Simulation summary

## (100) silicon substrate, originally bare with buckled dimers in a p(2×2) pattern, that has taken up 13.5 × 10¹⁴ Br atoms cm⁻², recoil ejection of Br from the surface, outermost Br atom with 1 Br-Si bond to the surface, 5.369 eV recoil along the outward surface normal, 1.18 nm² cell, 0 K, single trajectory
r2SCAN molecular dynamics results
force pulling the Br atom back toward the surface at 15.6 fs: 2.41 eV/Å
force pulling the Br atom back toward the surface at 33.2 fs: 2.35 eV/Å
force pulling the Br atom back toward the surface at 50.58 fs: 2.06 eV/Å
force pulling the Br atom back toward the surface at 78.3 fs: 1.60 eV/Å
force pulling the Br atom back toward the surface at 110.1 fs: 0.89 eV/Å
force pulling the Br atom back toward the surface at 157.79 fs: 0.24 eV/Å